When wurtzite CdS is calculated with r2SCAN, the minimum optical phonon frequency ω_min at the Γ point (imaginary modes negative) is 42.02 cm^-1.

When orthorhombic InBPSb (#25) is calculated with MACE-MPA-0 (machine-learned potential), the minimum optical phonon frequency ω_min at the Γ point (imaginary modes negative) is 60.97 cm^-1.